Simulation summary

Task: estimate the r2SCAN result for the (0001) face of Mg-Pt-Cd-Ga compound MgPtCdGa (P-3m1, trigonal).
Answer: work function 3.6 eV

Task: estimate the r2SCAN result for CdZrO<sub>3</sub> (cadmium zirconium oxide) (Pna2<sub>1</sub>, orthorhombic).
Answer: volume 13 Å³/atom